Within PBEsol, a sheet of magnesium dichloride (MgCl2) (-0.5% in-plane biaxial strain) is found to have an E_vac − E_CBM of 2.12 eV.
TiMo2Hf2O10 (#160) was studied in TPSS, where its theoretical VBM–CBM gap equals 0.56 eV.
Cu2HgSnTe4 (C2) was studied in BLYP, where its V/N equals 33.3 A^3/atom.
Within PBE0, LaYTa2O8 (I-4) is found to have a theoretical minimum direct energy gap of 7.021 eV.
SnVS4 (#82) was studied in r2SCAN, where its density of states within about 0.2 eV of the Fermi energy equals 0.401 states/eV per atom.
ordered MgSn0.5Si0.5As2 (#82) (+2% equibiaxial strain in (100)) was studied in BLYP+D3(BJ), where its hole effective mass mh* harmonically averaged over directions equals 0.204 m₀.
Within SevenNet-l3i5 (machine-learned potential), CuBa2O2F2 (#139) (remark: without LO-TO splitting) is found to have a highest optical phonon frequency at Γ of 469 cm-1.
MgHg3Se4 (Pc) was studied in SevenNet-l3i5 (machine-learned potential), where its bulk elastic modulus equals 42 GPa.